Calculated properties

We ran RPBE on O diffusion along the Σ11 (113)[1-10] symmetric tilt grain boundary in fcc Rh (remark: the same calculation in r2SCAN missed its lab check) and found that its segregation energy from the Rh lattice interior, most stable bulk site as reference (negative = stable segregation) is -0.55 eV.